First-principles data

According to ωB97X-D3(BJ), gaseous Mo(OSi(OSiH3)3)Cl4 has an electric dipole moment of 3.29 D.
At the ωB97M-V//r2SCAN+rVV10 level, HfI4 adsorbed on SiOCH model surface of methylated a-SiO2 (2.8 Si-CH3/nm², 1.4 OH/nm²) (simulation cell cross-section 1.45 nm²) (remark: not checked against measurements; one patch of a glass that a learned potential made; the slab may have a lower form) shows a non-dissociative adsorption energy (negative if bound) of -1.15 eV.
According to detailed balance with unit sticking on optB88-vdW//rev-vdW-DF2, SiF2I2* on the Si-terminated RhSi(011) surface (MnP structure type, axes b < a < c) (remark: the same calculation in rev-vdW-DF2 missed its lab check on binding energies) has a log10 of the desorption rate constant in s⁻¹ at 200 °C of 9.4, a log10 of the desorption rate constant in s⁻¹ at 300 °C of 10.6 and a log10 of the desorption rate constant in s⁻¹ at 400 °C of 11.4.
At the ωB97M-V/SMD//B3LYP-D4 with no outer waters level, Co(C2HO4)(H2O)5⁺ (aq) (octahedral, quartet, ligand bound by 1 carboxyl O, protonated at carboxyl O; ligand, in any protonation state: oxalate) shows a Co IAO atomic charge of 1.43 e, an intrinsic atomic orbital charge on the oxalate ligand of -0.80 e, a mean IAO charge of the aqua ligands of 0.07 e, a most positive IAO partial charge among the hydrogen atoms of 0.435 e and a Co spin population of 2.80.
According to ωB97M(2)//PBE0-D3(BJ), gaseous Ni(guan)2 (guan: N,N'-diisopropyl-2-dimethylamidoguanidinato) (remark: a ground state's spin is unsure) has an energy of the triplet above the singlet of 66.2 kJ/mol.
At the transition-state theory on optB88-vdW//r2SCAN+rVV10 level, the reaction [C2H3O2]* + Hf(MeCp)2Me(OMe) → Me* + [C2H3O2]Hf(MeCp)2(OMe)* (Hf(MeCp)2Me(OMe) = methoxo(methyl)bis(methylcyclopentadienyl)hafnium) at a full inhibitor layer of acetic acid (bound by AcOH → C2H3O2* + ½ H2; 7.6 per nm²) on bare Ru(0001) (1.57 nm² cell, gas at 10 Pa) (remark: not checked against measurements; from a constrained structure, not a true saddle; the final products' energy is unknown; with estimated vibrations) shows a log10 of the net turnover frequency in s⁻¹ at 150 °C, neglecting competing reactions of -50.1, a log10 of the net turnover frequency in s⁻¹ at 250 °C, neglecting competing reactions of -41.4 and a log10 of the net turnover frequency in s⁻¹ at 350 °C, neglecting competing reactions of -35.4.
At the transition-state theory on r2SCAN+rVV10 level, the reaction O-H* + MoO2Cl2 → O-MoO2Cl* + HCl at a full inhibitor layer of bis(dimethylamino)dimethylsilane (bound by SiMe2(NMe2)2 + H* → SiC4H12N* + C2H7N; 1.8 per nm²) on amorphous Al2O3 surface bearing 7.2 OH groups per nm² (at a gas pressure of 10 Pa, in a 1.11 nm² simulation cell) (remark: not checked against measurements; one patch of a glass that a learned potential made; the slab has a lower form; with estimated vibrations) shows a log10 of the net turnover frequency in s⁻¹ at 250 °C, neglecting competing reactions of 1.8, a log10 of the net turnover frequency in s⁻¹ at 400 °C, neglecting competing reactions of 1.9 and a log10 of the net turnover frequency in s⁻¹ at 550 °C, neglecting competing reactions of 1.5.
At the PBEsol ΔSCF on r2SCAN+rVV10 geometries level, an O atom (bonded to Ru, and to Si of the surface; one of 3 alike) of intact adsorbed RuO4 on clean NiSi(010) (Pnma setting, b the shortest axis) (surface concentration Γ = 0.89 nm⁻²) (remark: its lab check passed, but had no case like this; the thin slab distorts; the surface is metastable, as it has a lower form; partly dissociated, with a bond stretched by over 18%; at best metastable, as a reacted form is lower) shows an O 1s core-level binding energy relative to EF (calibrated against one experimental peak) of 529.56 eV.
At the r2SCAN+rVV10 level, SiH2I2 precursor or reactant on an unpassivated cubic TaN (100) surface, distorted (molecular adsorption, coverage 0.65 nm⁻²) (remark: the thin slab distorts; the surface is metastable, as it has a lower form; at best metastable, as a reacted form is lower in r2SCAN+rVV10) shows a Bader charge on the adsorbate (net, positive for electron loss) of 0.16 e and a change in work function on adsorption (ΔΦ) of 0.29 eV.
At the harmonic transition-state theory on RPBE//rev-vdW-DF2 level, the reaction MoO(NH2)Cl* → MoO(HCl)(NH)* on Mo/N-terminated β-Mo2N(001) shows a log₁₀ of the forward rate constant kf (s⁻¹) at 200 °C of -13.2, a log₁₀ of the forward rate constant kf (s⁻¹) at 300 °C of -8.4, a log₁₀ of the forward rate constant kf (s⁻¹) at 400 °C of -5.0 and a log10(k_−1/s⁻¹), reverse step, T = 300 °C of 3.1.
According to PBEsol ΔSCF on r2SCAN+rVV10 geometries, a Cl atom (in Cl2Sn; bonded to Sn, and to Si of the surface; one of 2 alike) of reacted SnCl4 (split into Cl2Sn (on Si) and 2 × Cl (on Si)) on bare Si(100) p(2×2) surface with tilted dimers (surface concentration Γ = 0.85 nm⁻²) (remark: not checked against measurements; other products may be lower) has a Cl 2p3/2 core-level shift with respect to Sn-bound Cl in gaseous SnCl4 of -2.08 eV.
According to B2GP-PLYP-D3(BJ)//ωB97X-D3(BJ), WCl2⁻ formation through loss of neutral OH in DEA to gaseous WCl2(OH) (remark: not checked against measurements; a ground state's spin is unsure) has a minimum energy thermochemically required for the reaction at 0 K of 2.87 eV.
At the binary-encounter-Bethe (BEB) theory on Hartree-Fock orbitals with an ωB97M-V threshold level, gaseous Zr(OiPr)3 (name: triisopropoxozirconium) (remark: not checked against measurements; Hartree-Fock's electronic state may differ from DFT's) shows a total ionization cross section at an incident electron energy of 50 eV of 29.9 Å², a total ionization cross section at an incident electron energy of 70 eV of 32.2 Å², a total ionization cross section at an incident electron energy of 100 eV of 31.9 Å², a total ionization cross section at an incident electron energy of 200 eV of 25.8 Å², a total ionization cross section at an incident electron energy of 500 eV of 15.4 Å² and a total ionization cross section at an incident electron energy of 1000 eV of 9.39 Å².
According to transition-state theory on r2SCAN+rVV10 (no better than guessing on published processes), the initial uptake of HfCl4 after the inhibitor iodoethane (100 Pa; a layer with a one-molecule gap in each cell wherever it stays) on clean tungsten (110) versus OH-terminated amorphous SiO2 (4.1 OH/nm²) (precursor pressure of 10 Pa) (remark: this method missed its lab check on sticking probabilities; first steps on ideal surfaces, not a film's selectivity; one patch of a glass that a learned potential made; the slab has a lower form; this approach missed its lab check on selectivity; uptake on W(110) may be too high) has a log10 of the relative uptake rate on W(110) versus SiO2 at 150 °C of 0.0, a log10 of the relative uptake rate on W(110) versus SiO2 at 250 °C of 0.0 and a log10 of the relative uptake rate on W(110) versus SiO2 at 350 °C of -0.3.
At the PBE0-D3(BJ)/SMD//B3LYP-D4 with 12 explicit outer waters level, the reaction [MoO2(OH)2(H2O)] + C2H4O2 ⇌ [MoO2(C2H3O2)(OH)(H2O)2] in aqueous solution (ligand, in any protonation state: acetate) (remark: not checked against measurements, and ωB97M-V/SMD's mean absolute error on binding constants is 1.8 log units) shows a log Keq at 25 °C of 2.2.
According to r2SCAN+rVV10, Ir2 cluster on Pt(111) (adsorption only, no surface reaction) (remark: this method missed its lab check; the program warned about an electronic state) has an energy of the heaped or upright form less the flat-lying form of 2.14 eV.